| Compound | Space group | Case | Method | Remark | Result |
|---|---|---|---|---|---|
| W2Mo | #63 | (001) biaxial strain, ε = +1.6% | r²SCAN+SOC | - | near-Fermi-level density of states (DOS, window half-width ≈ 0.2 eV) 0.427 states/eV per atom |
| HfMn4Zn | F-43m | - | SOGGA | - | near-Fermi-level density of states (DOS, window half-width ≈ 0.2 eV) 1.146 states/eV per atom |
| SbBSe | #166 | (0001) biaxial strain, ε = +1.5% | r²SCAN | - | near-Fermi-level density of states (DOS, window half-width ≈ 0.2 eV) 0.129 states/eV per atom |
| Ga2Mg5Bi | #139 | (001) biaxial strain, ε = +0.8% | r²SCAN | - | near-Fermi-level density of states (DOS, window half-width ≈ 0.2 eV) 0.372 states/eV per atom; elastic strain energy 0.647 meV/atom; average in-plane stress (tensile positive) 0.633 GPa |
| C11b NbSi2 | - | - | MGGAC | - | near-Fermi-level density of states (DOS, window half-width ≈ 0.2 eV) 0.279 states/eV per atom; Fermi-surface average of vF 7.516 10⁵ m/s |
| Ti2Se3 | #166 | uniaxially strained by +1% along [11-20] | BEEF-vdW | - | near-Fermi-level density of states (DOS, window half-width ≈ 0.2 eV) 1.011 states/eV per atom; elastic strain energy 0.288 meV/atom; uniaxial stress (tension positive) 0.813 GPa |
| A15 V3Co | - | -3% axial strain along [001] at fixed cross-section | PBEsol | - | near-Fermi-level density of states (DOS, window half-width ≈ 0.2 eV) 0.774 states/eV per atom; elastic strain energy 16.30 meV/atom; uniaxial stress (tension positive) -14.82 GPa |
| FeCu3 | #139 | - | r²SCAN+rVV10 | - | near-Fermi-level density of states (DOS, window half-width ≈ 0.2 eV) 0.507 states/eV per atom; Fermi-surface average of vF 4.743 10⁵ m/s; spin polarization P close to the Fermi level -46.54 %; largest local spin magnetic moment μ_spin 3.116 μ_B |
| MoTe2 | #186 | using the ZrTe2 cell parameters | rev-vdW-DF2 | - | near-Fermi-level density of states (DOS, window half-width ≈ 0.2 eV) 0.821 states/eV per atom |
| SrCaCu2O4 | #139 | - | TASK | - | near-Fermi-level density of states (DOS, window half-width ≈ 0.2 eV) 0.180 states/eV per atom |
| PdS2 | #58 | - | revTPSS | - | near-Fermi-level density of states (DOS, window half-width ≈ 0.2 eV) 0.544 states/eV per atom |
| Sr2OsZnO6 | #12 | - | r²SCAN | - | near-Fermi-level density of states (DOS, window half-width ≈ 0.2 eV) 0.399 states/eV per atom; spin polarization P close to the Fermi level 100 %; largest local spin magnetic moment μ_spin 1.416 μ_B |
| C11b MoGe2 | - | uniaxially strained by +1.6% along [110] | TM | - | near-Fermi-level density of states (DOS, window half-width ≈ 0.2 eV) 0.194 states/eV per atom; Fermi-surface average of vF 4.127 10⁵ m/s; elastic strain energy 3.826 meV/atom; uniaxial stress (tension positive) 5.716 GPa |
| Cs2RhCl2Br4 | #139 | - | r²SCAN | - | near-Fermi-level density of states (DOS, window half-width ≈ 0.2 eV) 0.727 states/eV per atom; spin polarization P close to the Fermi level -82.23 %; largest local spin magnetic moment μ_spin 0.504 μ_B |
| Sc2Rh4CdAl | #123 | - | PBEsol | - | near-Fermi-level density of states (DOS, window half-width ≈ 0.2 eV) 0.332 states/eV per atom; G_Hill 77.25 GPa; modulus of elasticity (Hill average) 201.3 GPa; elastic constant C11 276.3 GPa; elastic constant C12 104.8 GPa; elastic constant C13 128.4 GPa |
| IrSnTe4 | #10 | - | SCAN | - | near-Fermi-level density of states (DOS, window half-width ≈ 0.2 eV) 0.347 states/eV per atom |
| VCo3 | Pm-3m | +0.8% biaxial strain in the (001) plane | MS2 | - | near-Fermi-level density of states (DOS, window half-width ≈ 0.2 eV) 0.529 states/eV per atom; Fermi-surface average of vF 3.192 10⁵ m/s |
| Zr2TiMoN4 | P2/m | +1.5% biaxial strain in the (100) plane | PBEsol | - | near-Fermi-level density of states (DOS, window half-width ≈ 0.2 eV) 0.345 states/eV per atom; elastic strain energy 6.363 meV/atom; average in-plane stress (tensile positive) 6.592 GPa |
| B19 TiPt | Pmma | -2% biaxial strain in the (100) plane | PBEsol | - | near-Fermi-level density of states (DOS, window half-width ≈ 0.2 eV) 0.900 states/eV per atom; Fermi-surface average of vF 3.795 10⁵ m/s; elastic strain energy 15.83 meV/atom; average in-plane stress (tensile positive) -8.586 GPa |
| TiZrCN | #160 | - | PBEsol | - | near-Fermi-level density of states (DOS, window half-width ≈ 0.2 eV) 0.301 states/eV per atom; Fermi-surface average of vF 6.612 10⁵ m/s |
| PtAu5 | #12 | - | PBEsol | - | near-Fermi-level density of states (DOS, window half-width ≈ 0.2 eV) 0.354 states/eV per atom |
| RhAg2Cu2Al5 | #8 | - | HSE06 | - | near-Fermi-level density of states (DOS, window half-width ≈ 0.2 eV) 0.219 states/eV per atom |
| cubic perovskite BaNbO3 | Pm-3m | +2% biaxial strain in the (110) plane, other dimensions held | PBEsol | - | near-Fermi-level density of states (DOS, window half-width ≈ 0.2 eV) 0.257 states/eV per atom; elastic strain energy 12.96 meV/atom; average in-plane stress (tensile positive) 7.762 GPa |
| ScSiO | #12 | using the LaSiO cell parameters | TM | - | near-Fermi-level density of states (DOS, window half-width ≈ 0.2 eV) 0.216 states/eV per atom |
| NbPt5Cu2 | #139 | - | PBEsol | doubtful: the average over energy may be far from the value at the Fermi level itself, and can even change the other way | near-Fermi-level density of states (DOS, window half-width ≈ 0.2 eV) 0.477 states/eV per atom |
| Al3S4 | #65 | - | LDA+SOC | - | near-Fermi-level density of states (DOS, window half-width ≈ 0.2 eV) 0.137 states/eV per atom |
| InGa2Se4 | #111 | (100) biaxial strain, ε = +1.2% | r²SCAN | - | near-Fermi-level density of states (DOS, window half-width ≈ 0.2 eV) 0.321 states/eV per atom |
| CoSnAl2 | Cmcm | - | HSE03 | - | near-Fermi-level density of states (DOS, window half-width ≈ 0.2 eV) 0.305 states/eV per atom |
| CaCuTe2 | #123 | - | PBEsol | - | near-Fermi-level density of states (DOS, window half-width ≈ 0.2 eV) 0.572 states/eV per atom; Fermi-surface average of vF 4.621 10⁵ m/s |
| UAgGa | #194 | - | SCAN+rVV10 | - | near-Fermi-level density of states (DOS, window half-width ≈ 0.2 eV) 1.050 states/eV per atom; spin polarization P close to the Fermi level 62.39 %; largest local spin magnetic moment μ_spin 2.966 μ_B |
| beta′-CuZn | - | (111) plane strained biaxially by +1.5%, remaining dimensions unchanged | PBEsol | - | near-Fermi-level density of states (DOS, window half-width ≈ 0.2 eV) 0.248 states/eV per atom; Fermi-surface average of vF 12.88 10⁵ m/s; elastic strain energy 4.876 meV/atom; average in-plane stress (tensile positive) 4.443 GPa |
| MgRh5P | P4/mmm | - | MS-B86bl | - | near-Fermi-level density of states (DOS, window half-width ≈ 0.2 eV) 0.686 states/eV per atom |